Simulation summary

At the BLYP level, iridium nickel silicide (IrNiSi₂) (space group #25) shows a computed E_gap of 0.00 eV.